First-principles data

- Sr2BC2N2(CN) [P1, triclinic]: r2SCAN magnetic moment per atom 0.00 μB/atom
- Nb2B3 [Cmcm, orthorhombic]: PBE magnetic moment per atom 0.00 μB/atom
- Ba2AgAuSb2 [P-6m2, hexagonal]: PBE magnetic moment per atom 0.00 μB/atom
- Cs6O2IBr [P-6m2, hexagonal]: r2SCAN+rVV10 magnetic moment per atom 0.00 μB/atom